## ordered In0.75Al0.25P(11-20) (P3m1), 6.1 Å film
GGA-PBEsol results
mean distance to the nearest neighbour: 2.453 Å
distance between the film's outermost nuclei: 4.607 Å
shortest distance between two atoms: 2.312 Å